Relaxed structures from a DFT study of these cases:
- an O vacancy with added H near the interface of Al2O3 on In0.5Ga0.5As(110)
- an O vacancy near the interface of Al2O3 on In0.5Ga0.5As(110)

They can include metastable forms and reference structures, such as a clean host or a free molecule. Learned potentials proposed many of the starting structures, and made any amorphous part.

A periodic cell (Al60As54Ga30H5In24O89, charge +3), relaxed in r2SCAN:
262
Lattice="11.849 0 0 0 12.4576 0 0.4713 -0.3127 30.4117" pbc="T T T"
As 1.581 4.098 0.156
As 1.547 8.205 0.209
As 7.337 8.256 0.176
As 1.542 12.401 0.339
As 7.783 4.114 0.424
Ga 3.019 6.169 0.506
Ga 9.048 1.895 0.654
Ga 8.86 6.433 0.658
Ga 8.909 10.029 0.741
Ga 2.655 10.271 0.839
As 7.693 12.278 0.786
Ga 2.648 2.059 0.914
H 8.477 12.291 2.083
In 0.156 4.125 2.368
In 6.054 4.151 2.486
In 0.205 8.206 2.462
In 6.012 8.201 2.457
In 0.106 12.343 2.534
As 4.39 2.105 2.632
As 4.38 6.158 2.591
As 10.371 6.189 2.583
As 4.35 10.24 2.612
As 10.433 2.022 2.657
As 10.388 10.233 2.682
In 5.783 12.388 2.672
As 1.639 4.124 4.586
As 7.592 4.107 4.63
Ga 8.961 6.186 4.648
As 1.683 8.22 4.642
As 7.567 8.242 4.602
Ga 8.93 2.023 4.658
Ga 3.003 2.059 4.704
Ga 3.071 6.16 4.671
Ga 3.013 10.307 4.694
Ga 8.924 10.313 4.683
As 1.677 12.4 4.654
As 7.541 12.401 4.657
In 5.972 -0.034 6.743
In 11.901 -0.035 6.703
As 10.297 2.034 6.743
In 5.998 4.11 6.723
In 11.893 4.114 6.661
As 10.297 6.183 6.745
In 5.995 8.247 6.701
In 11.892 8.255 6.681
As 4.4 10.327 6.736
As 10.305 10.342 6.749
As 4.381 2.046 6.774
As 4.396 6.176 6.76
As 1.646 -0.026 8.802
As 7.588 -0.024 8.812
Ga 2.984 2.073 8.813
Ga 8.939 2.055 8.818
As 1.622 4.137 8.783
As 7.571 4.122 8.847
Ga 3.001 6.202 8.787
Ga 8.946 6.189 8.82
As 1.624 8.271 8.793
As 7.596 8.266 8.806
Ga 2.994 10.34 8.752
Ga 8.94 10.354 8.809
In 5.921 0.011 10.809
As 4.406 10.334 10.782
In 11.89 -0.012 10.861
As 4.362 2.09 10.905
As 10.301 2.069 10.925
In 5.988 4.148 10.94
In 11.916 4.125 10.882
As 4.371 6.223 10.867
As 10.294 6.189 10.937
In 6.004 8.266 10.874
In 11.873 8.277 10.864
As 10.286 10.366 10.918
Ga 3.061 10.31 12.801
As 1.741 -0.06 12.901
As 7.501 0.079 12.903
Ga 3.024 6.198 12.909
Ga 8.793 10.436 12.88
Ga 3.08 2.043 13.006
Ga 8.932 2.099 12.987
As 1.701 4.119 12.968
Ga 8.93 6.239 13.002
As 1.601 8.308 12.983
As 7.54 8.294 13.031
As 7.545 4.166 13.103
As 4.494 10.35 14.813
In 11.926 -0.008 14.861
As 10.471 2.118 15.016
In 11.998 4.229 15.042
As 4.326 6.168 15.006
In 6.158 -0.077 15.133
As 10.327 6.275 15.103
In 5.973 8.187 15.144
In 11.82 8.442 15.069
As 9.954 10.681 15.1
As 4.388 1.986 15.2
In 5.973 4.068 15.242
Ga 2.927 10.459 16.618
Ga 2.619 6.476 16.725
As 8.374 11.983 16.71
As 1.538 0.029 17.113
Ga 2.736 2.222 17.052
As 7.961 3.666 17.096
Ga 8.998 5.928 17.168
As 1.412 8.615 17.224
As 1.418 4.375 17.337
As 7.438 7.876 17.34
Ga 9.118 9.721 17.322
Ga 9.841 1.79 17.399
H 4.153 10.978 17.686
O 3.579 6.664 18.345
H 7.36 3.774 18.49
O 10.749 3.06 18.555
Al 3.837 -0.17 18.747
O 3.668 1.607 18.725
O 10.532 0.666 18.966
O 10.005 5.796 18.952
O 5.146 4.17 19.13
H 12.13 8.424 19.13
Al 12.132 -0.019 19.191
Al 11.363 4.641 19.22
Al 3.921 5.336 19.418
O 5.168 9.03 19.427
O 5.52 12.146 19.351
Al 10.048 9.184 19.518
Al 3.907 7.875 19.583
Al 7.014 8.594 19.751
Al 4.202 2.766 19.96
O 8.79 8.055 20.023
O 11.613 8.316 20.014
Al 10.927 2.087 20.107
O 3.367 11.115 20.076
O 2.913 4.093 20.186
O 7.134 10.329 20.176
O 0.501 11.016 20.204
O 0.823 1.391 20.255
Al 9.012 6.35 20.331
Al 5.229 10.587 20.281
O 6.056 2.367 20.406
Al 6.404 4.104 20.404
O 0.849 5.674 20.42
O 2.387 8.385 20.364
O 7.426 5.558 20.541
O 4.567 6.558 20.544
Al 6.303 0.675 20.565
Al 1.999 10.156 20.573
O 10.927 3.799 20.809
O 9.938 10.453 20.768
Al 1.007 7.339 20.955
O 7.968 0.402 21.079
Al 8.362 11.107 21.15
O 3.618 2.058 21.539
Al 1.824 4.583 21.493
O 6.715 8 21.474
Al 1.898 1.727 21.624
Al 5.971 6.384 21.641
O 10.336 1.34 21.686
O 5.307 0.274 21.923
O 5.558 4.559 21.902
O 9.899 6.157 21.897
Al 11.375 10.294 21.86
O 5.082 10.162 22.048
O 1.305 9.868 22.174
Al 10.223 4.398 22.288
Al 8.564 1.537 22.366
O 1.234 3.169 22.411
O 8.792 3.383 22.625
O 0.684 7.111 22.705
Al 6.56 9.317 22.663
O 7.858 10.546 22.716
O 1.398 0.515 22.838
O 2.741 5.38 22.763
Al 11.397 0.611 22.903
Al 4.965 1.876 22.862
O 10.638 9.023 22.983
Al 10.756 7.293 23.052
Al 4.742 11.56 23.14
O 6.784 2.053 23.21
O 5.259 6.596 23.219
O 11.07 11.41 23.235
Al 4.517 4.977 23.426
O 11.282 4.539 23.676
Al 2.004 9.573 23.741
O 8.96 0.54 23.834
O 2.966 8.126 23.9
O 4.116 0.682 24.03
O 4.448 3.289 23.992
Al 7.582 3.425 24.026
Al 2.089 6.555 23.968
O 3.232 10.835 24.098
O 11.308 1.732 24.244
Al 0.627 3.109 24.202
O 6.14 11.633 24.193
O 6.156 8.734 24.258
Al 7.907 11.549 24.31
Al 2.348 0.562 24.375
Al 4.605 7.629 24.468
Al 10.743 10.114 24.533
O 6.717 4.709 24.718
O 10.227 6.861 24.656
O 2.139 2.249 24.856
O 0.718 9.717 24.894
O 3.703 5.946 24.964
O 8.896 10.26 25.014
Al 9.771 1.524 25.094
O 8.779 2.973 25.306
Al 11.322 5.396 25.27
O 0.992 6.422 25.409
Al 3.752 2.738 25.524
Al 5.72 0.203 25.573
O 12.181 3.869 25.799
Al 3.246 10.945 25.928
O 2.088 -0.181 25.965
O 7.489 0.142 25.965
Al 6.587 8.491 25.971
O 7.569 6.986 26.072
Al 9.324 7.06 26.186
O 4.856 8.141 26.2
O 4.961 1.652 26.333
Al 6.843 5.322 26.348
O 10.802 10.292 26.348
O 4.853 11.303 26.396
O 3.055 3.921 26.722
Al 3.829 5.559 26.717
O 10.24 5.645 26.731
O 10.1 1.449 26.787
O 2.507 9.646 26.83
Al 0.642 9.901 26.773
Al 9.034 10.079 26.823
O 7.141 9.799 27.008
Al 8.958 3.033 27.125
Al 1.362 3.651 27.23
O 5.41 5.453 27.218
Al 1.212 6.802 27.182
O 9.464 8.365 27.347
O 7.755 4.307 27.488
O 2.923 6.913 27.477
O 12.15 8.247 27.6
Al 3.738 8.517 27.568
Al 7.864 0.261 27.705
Al 1.749 0.314 27.754
O 0.938 1.96 27.751
Al 5.739 10.639 27.83
O 0.756 5.236 27.938
O 0.511 11.452 27.929
O 9.104 11.473 27.978
Al 4.91 1.2 28.162
O 7.978 1.94 28.157
Al 11.082 1.851 28.204
O 6.216 -0.164 28.333
O 3.357 0.513 28.276
O 10.38 3.486 28.276
Al 10.863 5.181 28.341
O 4.699 9.51 28.594
Al 10.687 8.232 28.678
Al 6.946 3.304 28.834
Al 10.751 11.479 28.808
O 5.406 2.596 29.004
O 10.509 6.564 29.358
O 10.691 0.72 29.47
O 10.598 9.813 29.514
H 4.564 5.87 29.776

A periodic cell (Al60As54Ga30H5In24O89, charge +3), relaxed in r2SCAN:
262
Lattice="11.849 0 0 0 12.4576 0 0.4713 -0.3127 30.4117" pbc="T T T"
As 1.605 4.097 0.157
As 1.568 8.2 0.203
As 7.343 8.236 0.187
As 1.565 12.402 0.327
As 7.785 4.091 0.417
Ga 3.043 6.167 0.504
Ga 9.051 1.87 0.649
Ga 8.865 6.41 0.667
Ga 8.915 10.008 0.746
Ga 2.679 10.269 0.821
As 7.699 12.256 0.789
Ga 2.676 2.06 0.909
H 8.486 12.273 2.084
In 0.178 4.12 2.366
In 6.072 4.151 2.487
In 0.224 8.2 2.453
In 6.027 8.2 2.47
In 0.128 12.34 2.52
As 10.451 2.016 2.643
As 4.412 2.104 2.632
As 4.398 6.157 2.594
As 10.389 6.181 2.582
As 4.368 10.241 2.604
As 10.409 10.229 2.676
In 5.801 12.386 2.68
Ga 8.956 2.028 4.649
As 1.662 4.128 4.585
As 7.619 4.113 4.623
Ga 8.988 6.192 4.648
As 1.705 8.224 4.633
As 7.594 8.248 4.606
As 1.699 12.405 4.641
Ga 3.026 2.063 4.701
Ga 3.092 6.164 4.672
Ga 3.034 10.312 4.685
Ga 8.95 10.319 4.681
As 7.567 12.407 4.659
In 6.003 -0.021 6.746
In 11.928 -0.022 6.689
As 10.326 2.048 6.733
In 6.027 4.124 6.715
In 11.921 4.127 6.662
As 10.327 6.197 6.741
In 6.025 8.261 6.705
In 11.92 8.27 6.674
As 4.43 10.341 6.725
As 10.332 10.356 6.747
As 4.411 2.059 6.766
As 4.426 6.19 6.757
Ga 3.029 10.36 8.741
As 1.682 -0.006 8.781
As 7.623 -0.003 8.814
Ga 3.018 2.092 8.805
Ga 8.975 2.077 8.81
As 7.606 4.143 8.835
As 1.657 4.157 8.78
Ga 3.034 6.224 8.785
Ga 8.98 6.21 8.816
As 1.658 8.293 8.781
As 7.63 8.287 8.811
Ga 8.973 10.375 8.81
In 5.959 0.036 10.814
In 11.929 0.014 10.836
As 4.444 10.361 10.772
As 4.4 2.115 10.894
As 10.341 2.098 10.913
In 6.02 4.177 10.921
In 11.961 4.155 10.884
As 10.337 6.218 10.929
As 4.408 6.253 10.865
In 6.042 8.294 10.882
In 11.912 8.306 10.852
As 10.324 10.394 10.919
Ga 3.106 10.341 12.794
As 1.786 -0.026 12.869
As 7.542 0.107 12.909
Ga 3.081 6.244 12.919
Ga 8.839 10.468 12.892
Ga 3.123 2.078 12.996
Ga 8.962 2.134 12.967
As 1.753 4.162 12.969
Ga 8.971 6.271 12.989
As 1.645 8.341 12.966
As 7.585 8.326 13.04
As 7.586 4.207 13.072
In 11.925 0.025 14.784
As 4.543 10.381 14.812
As 10.492 2.159 14.985
In 12.029 4.26 15.026
As 4.376 6.227 15.033
In 6.205 -0.048 15.144
As 10.361 6.308 15.094
In 11.875 8.464 15.055
As 9.992 10.698 15.119
As 4.464 2.04 15.171
In 6.023 4.127 15.206
In 6.045 8.24 15.176
Ga 2.94 10.45 16.587
Ga 2.619 6.522 16.72
As 8.426 11.985 16.727
As 1.638 0.124 16.955
Ga 2.811 2.297 17
As 7.977 3.705 17.076
Ga 9.044 5.948 17.164
As 1.397 8.648 17.241
As 1.438 4.404 17.325
Ga 9.848 1.805 17.355
As 7.568 7.953 17.39
Ga 9.273 9.76 17.452
H 4.118 10.952 17.702
O 3.558 6.688 18.353
O 10.762 3.043 18.55
H 7.338 3.809 18.454
Al 3.788 -0.159 18.726
O 3.654 1.628 18.706
O 10.58 0.644 18.89
Al 0.379 0.061 18.981
O 10.011 5.788 18.961
O 5.11 4.183 19.125
Al 11.368 4.626 19.229
O 5.469 12.147 19.342
Al 3.888 5.353 19.419
O 5.124 9.046 19.433
Al 10.879 9.751 19.374
Al 3.857 7.89 19.605
O 0.506 10.853 19.608
Al 6.957 8.629 19.744
Al 4.162 2.779 19.956
Al 10.932 2.029 20.091
O 8.779 8.059 20.124
O 3.287 11.132 20.067
O 0.844 1.317 20.226
O 2.873 4.114 20.186
O 7.109 10.347 20.179
Al 9.012 6.296 20.33
Al 5.167 10.608 20.287
O 6.023 2.375 20.397
Al 6.368 4.111 20.396
O 0.777 5.704 20.431
O 2.334 8.381 20.386
Al 6.27 0.68 20.544
O 7.404 5.557 20.529
O 4.543 6.573 20.547
Al 1.896 10.134 20.475
O 11.479 8.573 20.623
O 10.933 3.747 20.804
O 9.995 10.567 20.783
H 9.058 8.502 20.937
O 7.94 0.414 21.047
Al 0.894 7.392 20.963
Al 8.368 11.13 21.118
O 3.592 2.052 21.528
Al 1.772 4.593 21.489
O 6.683 8.02 21.478
Al 1.875 1.695 21.625
Al 5.942 6.395 21.644
O 10.333 1.273 21.663
O 5.283 0.27 21.906
O 5.524 4.57 21.891
O 9.867 6.093 21.907
Al 11.201 9.962 22.005
O 5.043 10.165 22.046
O 1.217 10.042 22.12
Al 8.558 1.511 22.347
Al 10.22 4.336 22.284
O 1.216 3.146 22.39
O 8.785 3.338 22.613
Al 6.526 9.341 22.67
O 7.868 10.534 22.694
O 1.364 0.469 22.824
Al 4.946 1.879 22.849
O 2.695 5.382 22.758
O 0.652 7.111 22.751
Al 11.356 0.483 22.894
Al 10.725 7.175 23.107
Al 4.712 11.568 23.127
O 6.759 2.039 23.201
O 5.222 6.596 23.22
O 10.453 8.888 23.195
O 10.988 11.29 23.27
Al 4.456 4.98 23.402
O 11.277 4.49 23.669
Al 1.938 9.615 23.684
O 8.936 0.521 23.821
O 2.91 8.157 23.876
O 4.107 0.68 24.024
O 4.418 3.292 23.977
Al 7.575 3.395 24.021
Al 2.037 6.565 23.967
O 3.173 10.867 24.08
O 11.291 1.659 24.211
Al 0.604 3.047 24.182
O 6.118 11.608 24.171
O 6.121 8.734 24.258
Al 7.886 11.539 24.311
Al 2.329 0.504 24.36
Al 4.55 7.64 24.454
Al 10.673 10.083 24.623
O 6.721 4.686 24.704
O 10.159 6.705 24.682
O 2.117 2.201 24.829
O 3.65 5.961 24.949
O 0.678 9.709 24.891
Al 9.765 1.497 25.081
O 8.846 10.268 25.07
O 8.78 2.951 25.299
Al 11.285 5.315 25.294
O 0.948 6.368 25.418
Al 3.724 2.705 25.497
Al 5.685 0.181 25.555
O 12.139 3.788 25.796
Al 3.211 10.914 25.923
O 2.066 -0.205 25.969
O 7.45 0.129 25.953
Al 6.548 8.457 25.97
O 7.527 6.952 26.078
Al 9.281 6.978 26.215
O 4.814 8.123 26.193
O 4.934 1.631 26.323
Al 6.808 5.282 26.337
O 10.763 10.218 26.417
O 4.826 11.268 26.372
O 3.02 3.892 26.688
Al 3.789 5.534 26.689
O 10.083 1.408 26.776
O 10.217 5.581 26.776
O 2.478 9.613 26.825
Al 0.623 9.855 26.785
Al 8.975 10.023 26.867
O 7.097 9.75 27.031
Al 8.943 3.004 27.122
Al 1.34 3.602 27.216
O 5.367 5.408 27.19
Al 1.18 6.75 27.185
O 9.424 8.298 27.363
O 7.727 4.273 27.48
O 2.892 6.877 27.475
O 12.13 8.198 27.607
Al 3.702 8.484 27.572
Al 7.833 0.233 27.692
Al 1.734 0.276 27.76
O 0.923 1.92 27.758
Al 5.697 10.614 27.824
O 0.739 5.178 27.939
O 0.496 11.414 27.927
O 9.061 11.44 27.987
Al 4.891 1.179 28.151
Al 11.064 1.802 28.196
O 7.961 1.909 28.152
O 6.186 -0.191 28.32
O 3.347 0.475 28.264
O 10.361 3.433 28.29
Al 10.853 5.126 28.375
O 4.654 9.491 28.594
Al 10.665 8.187 28.68
Al 6.931 3.272 28.833
Al 10.725 11.436 28.787
O 5.39 2.566 29.006
O 10.514 6.523 29.38
O 10.679 0.671 29.461
O 10.578 9.775 29.503
H 4.594 5.868 29.779

A periodic cell (Al60As54Ga30H5In24O89, charge +2, net moment 1 μB), relaxed in r2SCAN:
262
Lattice="11.849 0 0 0 12.4576 0 0.4713 -0.3127 30.4117" pbc="T T T"
As 1.589 4.078 0.169
As 1.563 8.188 0.207
As 7.353 8.235 0.172
As 1.552 12.379 0.348
As 7.8 4.095 0.415
Ga 3.029 6.147 0.506
Ga 9.066 1.874 0.642
Ga 8.879 6.411 0.648
Ga 8.923 10.011 0.731
Ga 2.675 10.253 0.834
As 7.711 12.259 0.8
Ga 2.657 2.038 0.921
H 8.496 12.275 2.095
In 0.171 4.106 2.379
In 6.069 4.134 2.473
In 0.219 8.191 2.456
In 6.03 8.184 2.454
In 0.119 12.323 2.541
As 10.446 2.003 2.649
As 4.405 2.088 2.633
As 4.396 6.142 2.586
As 10.386 6.172 2.578
As 4.369 10.223 2.608
As 10.398 10.214 2.678
In 5.799 12.372 2.685
Ga 8.943 2.007 4.648
As 1.654 4.109 4.591
As 7.606 4.092 4.614
Ga 8.977 6.172 4.643
As 1.697 8.207 4.632
As 7.58 8.226 4.6
Ga 3.019 2.043 4.707
Ga 3.085 6.146 4.665
Ga 3.03 10.293 4.689
Ga 8.937 10.298 4.682
As 1.691 12.384 4.657
As 7.551 12.387 4.674
In 11.917 -0.052 6.707
As 10.315 2.018 6.722
In 6.007 4.099 6.702
In 11.91 4.1 6.669
As 4.405 6.165 6.75
As 10.314 6.172 6.735
In 6.005 8.235 6.699
In 11.906 8.247 6.672
As 4.412 10.318 6.732
As 10.313 10.331 6.746
In 5.987 -0.046 6.772
As 4.391 2.032 6.777
As 1.65 -0.037 8.81
As 7.597 -0.03 8.846
Ga 8.956 2.043 8.792
Ga 3.002 2.052 8.827
As 1.636 4.12 8.788
As 7.594 4.11 8.805
Ga 3.006 6.193 8.778
Ga 8.956 6.187 8.809
As 1.637 8.268 8.777
As 7.601 8.261 8.8
Ga 3.01 10.338 8.753
Ga 8.95 10.347 8.812
As 4.395 6.2 10.833
As 4.426 10.349 10.778
In 5.973 -0.003 10.898
In 11.892 -0.028 10.876
As 4.378 2.062 10.915
As 10.301 2.06 10.889
In 5.994 4.129 10.877
In 11.91 4.125 10.879
As 10.302 6.198 10.918
In 6.003 8.262 10.869
In 11.887 8.289 10.853
As 10.276 10.36 10.918
Ga 3.084 10.355 12.801
As 1.698 -0.047 12.942
Ga 8.905 2.093 12.93
Ga 3.041 6.222 12.868
As 1.689 8.305 12.902
As 7.533 0.036 13.024
Ga 3.039 2.048 12.992
As 1.697 4.137 12.955
As 7.533 4.172 13.027
Ga 8.932 6.242 12.986
As 7.522 8.277 13.025
Ga 8.848 10.38 12.95
As 4.524 10.437 14.819
In 11.813 -0.081 14.882
As 10.411 2.094 14.913
In 11.952 4.191 15.008
As 4.249 6.248 15.016
As 10.381 6.283 15.039
In 11.94 8.417 14.961
As 10.198 10.356 15.014
In 5.852 4.162 15.073
As 4.327 2.049 15.182
In 5.957 8.247 15.152
In 6.147 0.051 15.277
Ga 2.909 10.397 16.594
Ga 2.533 6.516 16.774
As 7.792 4.046 16.922
As 1.545 0.032 17.055
Ga 9.323 2.1 17.097
Ga 2.696 2.217 17.054
Ga 8.982 6.197 17.062
As 8.032 -0.07 17.217
As 1.352 8.621 17.249
As 1.316 4.337 17.349
As 7.52 8.179 17.287
Ga 9.269 10.064 17.302
H 4.127 10.979 17.675
H 7.173 4.011 18.292
O 3.578 6.629 18.343
O 10.452 2.796 18.524
Al 3.848 -0.191 18.748
O 3.661 1.591 18.72
O 9.931 5.748 18.873
Al 11.141 4.442 19.012
Al 0.499 -0.046 19.203
O 10.608 0.358 19.224
O 5.137 4.162 19.151
Al 3.901 5.325 19.443
O 5.164 9.011 19.439
O 5.514 12.131 19.367
Al 3.886 7.861 19.577
Al 10.157 9.197 19.552
Al 7.032 8.616 19.732
H 10.176 12.085 19.704
O 8.814 8.071 19.948
Al 4.202 2.752 19.955
Al 10.889 1.986 20.123
O 3.378 11.109 20.093
O 0.848 1.435 20.209
O 2.903 4.069 20.19
O 7.105 10.333 20.222
O 0.576 10.99 20.165
Al 9.016 6.362 20.295
Al 5.213 10.569 20.3
O 6.085 2.36 20.393
Al 6.399 4.102 20.424
O 2.385 8.388 20.36
O 7.425 5.556 20.515
O 0.912 5.769 20.476
O 4.564 6.552 20.548
Al 6.321 0.663 20.555
O 11.451 8.521 20.614
Al 2.017 10.128 20.601
O 10.914 3.752 20.691
O 9.914 10.562 20.747
Al 0.945 7.426 20.98
O 7.982 0.388 21.096
Al 8.326 11.084 21.21
O 3.643 2.047 21.54
Al 1.814 4.638 21.479
O 6.745 7.991 21.466
Al 1.91 1.76 21.608
Al 5.973 6.388 21.635
O 10.349 1.321 21.718
Al 11.351 10.06 21.835
O 5.34 0.267 21.934
O 5.569 4.558 21.915
O 9.901 6.119 21.856
O 5.072 10.142 22.071
Al 10.253 4.37 22.213
O 1.34 9.875 22.212
Al 8.567 1.52 22.387
O 1.228 3.187 22.38
O 8.815 3.367 22.593
Al 6.549 9.286 22.677
O 1.427 0.516 22.804
O 2.751 5.357 22.795
O 0.695 7.117 22.779
O 7.845 10.512 22.763
Al 11.428 0.522 22.89
Al 4.99 1.873 22.864
Al 10.751 7.267 23.026
O 10.56 8.984 23.113
Al 4.752 11.554 23.144
O 6.81 2.053 23.214
O 5.259 6.598 23.215
O 11.087 11.329 23.197
Al 4.503 4.978 23.424
O 11.277 4.489 23.635
O 8.963 0.515 23.849
Al 2.011 9.57 23.766
O 2.973 8.124 23.949
O 4.142 0.684 24.04
O 4.476 3.286 23.996
Al 7.622 3.431 24.012
Al 2.07 6.559 23.96
O 3.233 10.852 24.116
O 11.343 1.666 24.229
Al 0.627 3.08 24.163
O 6.135 11.616 24.212
O 6.157 8.714 24.28
Al 7.899 11.539 24.344
Al 2.365 0.541 24.356
Al 4.608 7.606 24.491
O 10.204 6.773 24.624
Al 10.743 10.113 24.554
O 6.764 4.708 24.717
O 2.15 2.237 24.828
O 0.733 9.728 24.93
O 3.732 5.937 24.979
Al 9.808 1.503 25.082
O 8.895 10.276 25.058
Al 11.311 5.36 25.234
O 8.818 2.958 25.29
O 0.992 6.378 25.417
Al 3.756 2.726 25.51
Al 5.702 0.197 25.577
O 12.164 3.83 25.768
Al 3.245 10.939 25.942
O 2.106 -0.171 25.97
O 7.467 0.137 25.98
Al 6.592 8.475 25.991
O 7.571 6.971 26.087
Al 9.33 7.026 26.163
O 4.866 8.121 26.229
O 4.952 1.644 26.348
Al 6.853 5.304 26.35
O 10.806 10.275 26.386
O 4.85 11.296 26.418
O 3.053 3.905 26.709
Al 3.839 5.54 26.722
O 10.254 5.623 26.726
O 10.113 1.424 26.781
Al 0.651 9.882 26.787
Al 9.034 10.057 26.846
O 2.517 9.641 26.855
O 7.14 9.78 27.038
Al 8.971 3.009 27.111
Al 1.356 3.63 27.188
O 5.419 5.405 27.227
Al 1.215 6.768 27.174
O 9.472 8.331 27.333
O 7.772 4.285 27.48
O 2.926 6.892 27.484
O 12.164 8.218 27.603
Al 3.739 8.501 27.586
Al 7.855 0.244 27.711
Al 1.759 0.31 27.747
O 0.944 1.951 27.745
Al 5.736 10.626 27.848
O 0.764 5.198 27.932
O 0.528 11.446 27.935
O 9.097 11.461 27.993
Al 4.911 1.192 28.173
Al 11.09 1.831 28.198
O 7.99 1.923 28.154
O 3.356 0.509 28.302
O 10.385 3.463 28.271
Al 10.871 5.156 28.33
O 6.214 -0.177 28.358
O 4.696 9.498 28.617
Al 10.693 8.205 28.664
Al 6.959 3.29 28.824
Al 10.757 11.46 28.791
O 5.422 2.583 29.014
O 10.522 6.538 29.354
O 10.701 0.701 29.466
O 10.603 9.79 29.498
H 4.57 5.846 29.773
